Computed values

Within r2SCAN+U, LiFeGe2O6 (space group C2/c) is found to have a mean on site force constant (Li) of 40 N/m, a mean on site force constant (Fe) of 255 N/m, a mean on site force constant (Ge) of 574 N/m and a mean on site force constant (O) of 265 N/m.
Ba2GaSbS5 (space group Pnma) was studied in r2SCAN+rVV10, where its mean on site force constant (Ba) equals 62 N/m, its mean on site force constant (Ga) equals 203 N/m, its mean on site force constant (Sb) equals 148 N/m and its mean on site force constant (S) equals 105 N/m.